Cs2NbSeCl5 (I4mm), (100) surface, 10.9 Å film by HSE06 -> calculated smallest direct gap 2.733 eV
Hf₄InC₂Sb, slab cut parallel to the (11-20) plane, roughly 8 angstroms thick, using the ordered phase's crystallographic axes, outermost antimony atoms replaced by bismuth by PBEsol -> density of states within about 0.2 eV of the Fermi level 0.539 states/eV per atom
CaCuPtGe₂ (I-4m2), (100) surface, film thickness 6.3 Å by HSE06 (remark: doubtful: it includes the strain energy of another functional's geometry) -> surface energy 1.0 J/m²
Pd₅AuIn₆ (P2/m) by r2SCAN -> lattice constant a 4.652 Å, lattice constant b 6.551 Å, lattice constant c 7.350 Å
Zr₂VTe₆ (C2/m) by HSE06+D3(BJ) -> density of states within about 0.2 eV of the Fermi level 0.217 states/eV per atom, spin polarisation near the Fermi level 11.50 %, largest spin moment on one atom 2.047 μB
HfTa2AlC2 (P63/mmc), Ge substituting for C, 1 in 16 by r2SCAN+SOC -> density of states within about 0.4 eV of the Fermi level 0.267 states/eV per atom
Ba5Ta4O15 (P-3m1), Sn substituting for Ta (3-fold site), 1 in 4 by LDA -> net spin moment of the cell 1 μB, largest spin moment on one atom 0.333 μB
Mg3Sc4Rh (P4/mmm), (110) surface, 4.6 Å film by PBEsol -> surface energy 1.1 J/m²
Ba₂H₂BrCl₃ (Pm) by PBEsol -> volume 25 Å³ per atom
SrAgO₂ (P4/mmm), neutral Sr vacancy (V_Sr), relative to the pure elements, supercell of 32 atoms by MACE-MPA-0 (machine-learned potential) -> formation energy 6.2 eV
KBiO₂ (C2/c), substitutional Si on the Bi site (Si_Bi), substituted fraction x = 1/8 by PBEsol (remark: doubtful: the moment doesn't fit the electron count, so bands are partly filled on this k-mesh) -> net spin moment of the cell 0.672 μB, largest spin moment on one atom 0.029 μB
stannite Cu2HgGeS4 (I-42m), Hf substituting for Cu, 1 in 8 by r2SCAN -> lattice constant a 5.523 Å, lattice constant c 10.95 Å, mean distance from the doped site to its 4 nearest neighbours 2.416 Å, change in volume per atom 4.809 %